DFT results

Task: estimate the optB88-vdW on rev-vdW-DF2 geometries result for an ordered monolayer of the thiol C12H23F3S (R-SH → RS* + ½ H2, R = 12,12,12-trifluorododecyl) on (111) face of bare iridium (4.49 molecules per nm², 2 per cell) (remark: not checked against measurements; a thicker slab probably binds a little more strongly).
Answer: SAM formation energy per molecule vs the unfunctionalized surface and gas-phase precursor (negative if exothermic) -3.06 eV

Task: estimate the BEEF-vdW on rev-vdW-DF2 geometries result for an ordered monolayer of the thiol C2H6S (R-SH → RS* + ½ H2, R = ethyl) on bare Al(111) (4.15 molecules per nm², 2 per cell) (remark: not checked against measurements; a thicker slab binds a little more weakly).
Answer: SAM formation energy per molecule vs the unfunctionalized surface and gas-phase precursor (negative if exothermic) -1.07 eV

Task: estimate the BEEF-vdW on rev-vdW-DF2 geometries result for an ordered monolayer of the phosphonic acid C11H23O3P (R-PO(OH)2 → RPO3H* + H*, R = undec-10-enyl, H* on a surface anion) on unfunctionalized AlN(10-10) (2.59 molecules per nm², 2 per cell) (remark: not checked against measurements; protons moved, so the layer isn't quite the equation's product).
Answer: SAM formation energy per molecule vs the unfunctionalized surface and gas-phase precursor (negative if exothermic) -6.84 eV

Q: What does rev-vdW-DF2 give for an ordered monolayer of the phosphonic acid C12H27O3P (R-PO(OH)2 → RPO3H* + ½ H2, R = dodecyl) on bare Cu(110) (3.19 molecules per nm², 2 per cell) (remark: not checked against measurements; a thicker slab binds a little more weakly)?
A: The SAM formation energy per molecule vs the unfunctionalized surface and gas-phase precursor (negative if exothermic) is -2.69 eV and the grafting energy per unit area from the vapour onto the ungrafted surface (negative = favourable) is -8.6 eV/nm².